Calculated properties

- 4H-silicon carbide, vanadium substitutional on Si next to antisite C on the Si sublattice, ground-state configuration in each charge state: HSE06 (remark: not checked against measurements) transition level above the valence band top at a hydrostatic volume change of -1.5% (0/-1) 2.106 eV, transition level above the valence band top at a hydrostatic volume change of +1.5% (0/-1) 1.997 eV, transition level above the valence band top at -2% biaxial strain in the (001) plane (0/-1) 2.115 eV, transition level above the valence band top at +2% biaxial strain in the (001) plane (0/-1) 1.818 eV, transition level above the valence band top at -1% strain under uniaxial stress along [100] in the most favourable orientation (0/-1) 2.013 eV, transition level above the valence band top at +1% strain under uniaxial stress along [100] in the most favourable orientation (0/-1) 1.992 eV
- zinc-blende gallium arsenide (F-43m, #216), vacancy-Si pair (VGa–SiAs), ground-state configuration in each charge state: HSE06 (remark: the pair may not be bound) transition level above the valence band top at a hydrostatic volume change of -1.5% (-2/-3) 1.159 eV, transition level above the valence band top at a hydrostatic volume change of +1.5% (-2/-3) 1.150 eV, transition level above the valence band top at -1% strain under uniaxial stress along [110] in the most favourable orientation (-2/-3) 1.119 eV, transition level above the valence band top at +1% strain under uniaxial stress along [110] in the most favourable orientation (-2/-3) 1.132 eV
- monoclinic HfO2 (P21/c), Y on Hf's site next to interstitial Cu, in its lowest form at each charge: HSE06 (remark: the supercell may bias an open shell's anisotropy; not checked against measurements) transition level above the valence band top at a hydrostatic volume change of -1.5% (+1/0) 2.690 eV, transition level above the valence band top at a hydrostatic volume change of +1.5% (+1/0) 2.755 eV, transition level above the valence band top at -2% biaxial strain in the (001) plane (+1/0) 2.712 eV, transition level above the valence band top at +2% biaxial strain in the (001) plane (+1/0) 2.716 eV, transition level above the valence band top at -1% strain under uniaxial stress along [100] (+1/0) 2.700 eV, transition level above the valence band top at +1% strain under uniaxial stress along [100] (+1/0) 2.760 eV
- c-silicon, vacancy-S pair (VSi–SSi), ground-state configuration in each charge state: HSE06 (remark: the spin is unsure) transition level above the valence band top at a hydrostatic volume change of -1.5% (0/-1) 1.098 eV, transition level above the valence band top at a hydrostatic volume change of +1.5% (0/-1) 1.024 eV, transition level above the valence band top at +1% strain under uniaxial stress along [110] in the most favourable orientation (0/-1) 1.038 eV